Computed values

kinetic Monte Carlo on BEEF-vdW (VASP) gives surface oxygen on a monolayer Pt film on Ru(0001) after 30 × 10⁻⁶ Torr·s of O2 at 400 K a surface coverage of O atoms of 0.00 ML.

a tunnelling model on HSE06+SOC gives substitutional Al on Ge site 3 (4 Ti, 2 Ge and 1 Si neighbors) in the amorphous Ti0.50(Si,Ge)0.50 contact film on Si0.5Ge0.5 (sample 4) a log₁₀ of contact resistivity ρ_c in Ω-cm² of -8.89.

kinetic Monte Carlo on the mean of r2SCAN and BEEF-vdW predicts that oxygen on the (0001) face of ruthenium after a 30-langmuir dose of O2 at 200 K has a surface coverage of O atoms of 0.78 ML.

HSE06 (VASP, unrelaxed) gives wide sample 1 of the contact of amorphous Ti0.50Si0.50 on silicon with Si replaced by P at plane 3, site 1 (4 Si neighbours) a segregation energy E_seg from the bulk of -0.329 eV and an electron barrier height shift of -0.237 eV.

CCSD(T) (Psi4, jul-cc-pV(D+d)Z) gives CFCl insertion into H3Si-SiH3 an insertion barrier ΔE‡ of 33.86 kJ/mol, a ΔE_r of -251.76 kJ/mol and an E_T − E_S of the attacking species of 145.34 kJ/mol.

PET-MAD (a learned potential, unrelaxed) gives As for Ge in the film (site 7, with 8 Ti and 1 Si as neighbours) at a contact of amorphous Ti0.62(Si,Ge)0.38 on Si0.5Ge0.5, sample 1 a segregation energy E_seg from the bulk of -0.895 eV.

PET-MAD (a learned potential) predicts that O hopping along Si²⁺-O-Si³⁺ at a Si(111)/SiO2 interface, model A (across 12: Si-O-Si 135°) has a final-state energy relative to the initial state of the hop of -0.000122 eV and a migration barrier of 1.02 eV.

the mean of r2SCAN and BEEF-vdW predicts that an O adlayer on a monolayer Al film atop Os on the Pd(111) substrate has an adsorption energy E_ads of O at 1/4 monolayer of -4.78 eV, a differential O adsorption energy from 1/4 to 1/2 ML of -4.78 eV, an oxygen adsorption energy for the coverage step from 1/2 to 1 ML of -5.20 eV, a change in surface work function upon adsorption of 1/4 ML of 0.27 eV, a ν_⊥(O) at 1/4 ML of 466 cm^-1 and an E(swapped) − E(unswapped) for the top two layers under oxygen of 0.42 eV/atom.

HSE06 (VASP, on relaxed structures) predicts that Si hopping along Si³⁺-O-Si⁴⁺ at a Si(110)/SiO2 interface, model A (across 1: Si-O-Si 125°) at -0.1% strain has an E_form vs. the atom in crystalline Si of 3.40 eV, a final-state energy relative to the initial state of the hop of 0.0722 eV and a migration barrier of 0.101 eV.

r2SCAN (our DFT code, unrelaxed) gives B for Si in plane 3 (site 2, with 4 Si as neighbours) at a contact of amorphous Ti0.50Si0.50 on Si, sample 10 a segregation energy E_seg from the bulk of -0.453 eV and an electron barrier height shift of 0.580 eV.

PET-MAD (a learned potential) gives the (11-23) ruthenium grain boundary containing an interstitial carbon impurity in cavity 1 a GB segregation energy E_seg per defect of -1.00 eV, a γ_GB of 1.04 J m-2 and an excess volume of 0.436 Å.

r2SCAN gives a substitutional boron impurity at the a-Ti0.50(Si,Ge)0.50-on-Si0.5Ge0.5 contact (sample 6, atomic plane 3, Si site 1, first shell of 2 Ge and 2 Si) a dopant-induced volume change of -12.8 Å^3, a post-dopant-removal residual energy of -6e-05 eV and a magnitude of the residual volume change after removing the dopant of 0.049 Å^3.

the mean of r2SCAN and BEEF-vdW gives the O/Rh(111) system at an applied strain of +3% an adsorption energy E_ads of O at 1/4 monolayer of -2.06 eV, a differential O adsorption energy from 1/4 to 1/2 ML of -1.66 eV, an oxygen adsorption energy for the coverage step from 1/2 to 1 ML of -1.13 eV, a ν_⊥(O) at 1/4 ML of 409 cm^-1 and an E(swapped) − E(unswapped) for the top two layers under oxygen of 0.00 eV/atom.

a tunnelling model on r2SCAN (VASP, relaxed) predicts that the gallium dopant occupying germanium site 3 in atomic plane 1, surrounded by 1 Ti, 2 Ge and 1 Si atoms, in sample 2 of the interface between Si0.5Ge0.5 and amorphous Ti0.33(Si,Ge)0.67 has a log₁₀ of contact resistivity ρ_c in Ω-cm² of -9.25.

r2SCAN (VASP, on a learned potential's structure, coarse mesh) gives a (10-13) ruthenium grain boundary decorated with an interstitial C atom in void 1 and a substitutional S atom on the dilated lattice site a GB segregation energy E_seg per defect of -1.12 eV and a γ_GB of -0.717 J m-2.

LDA (CP2K, on a learned potential's structure, mesh ang: 30, transmission mesh ang: 130) gives a (10-12) grain boundary in Ru with interstitial O at site 1 and substitutional O at the loose site an area-specific resistance of 0.6907 fΩ m².

PET-MAD (a learned potential, unrelaxed) gives a substitutional gallium impurity at the a-Ni0.50(Si,Ge)0.50-on-Si0.5Ge0.5 contact (sample 1, atomic plane 2, Si site 2, first shell of 2 Ge and 2 Si) a segregation energy E_seg from the bulk of 0.0213 eV.

r2SCAN (VASP) gives chemisorbed O on 1 ML V/Ir(111) an adsorption energy E_ads of O at 1/4 monolayer of -6.10 eV, a differential O adsorption energy from 1/4 to 1/2 ML of -5.29 eV, an oxygen adsorption energy for the coverage step from 1/2 to 1 ML of -4.06 eV and a ν_⊥(O) at 1/4 ML of 541 cm^-1.

HSE06 gives Li hopping along O-Si⁴⁺-O at a Si(001)/SiO2 interface, model B (around 28: Si-O-Si 153° and 134°) at -1.5% strain an E_form vs. the atom in crystalline Si of -0.731 eV and a final-state energy relative to the initial state of the hop of -0.0691 eV.

kinetic Monte Carlo on PET-MAD (a learned potential) gives oxygen on a monolayer of Pt on Ir(111), after 3 L of O2 at 350 K a surface coverage of O atoms of 0.46 ML.

PET-MAD (a learned potential) gives germanium migrating across the O–Si(IV)–O unit around site 27 (123° and 166° Si–O–Si bridges) in SiO2 glass with a single oxygen vacancy and an applied strain of +4.0% an E_form vs. the atom in crystalline Si of 0.765 eV and a final-state energy relative to the initial state of the hop of 0.876 eV.

r2SCAN (our DFT code, unrelaxed) gives As for Si in plane 2 (site 1, with 4 Si as neighbours) at a contact of amorphous Ti0.33Si0.67 on Si, sample 2 a segregation energy E_seg from the bulk of -0.597 eV and an electron barrier height shift of -0.427 eV.

PET-MAD (a learned potential) predicts that the O/Nb(110) system at an applied strain of +0.8% has an adsorption energy E_ads of O at 1/4 monolayer of -5.85 eV, a differential O adsorption energy from 1/4 to 1/2 ML of -5.70 eV, an oxygen adsorption energy for the coverage step from 1/2 to 1 ML of -5.19 eV and a ν_⊥(O) at 1/4 ML of 480 cm^-1.

a tunnelling model on r2SCAN (VASP, relaxed, spin orbit: False) gives Sb for Si in plane 3 (site 1, with 2 Ge and 2 Si as neighbours) at a contact of amorphous Ti0.50(Si,Ge)0.50 on Si0.5Ge0.5, sample 2 a log₁₀ of contact resistivity ρ_c in Ω-cm² of -9.39.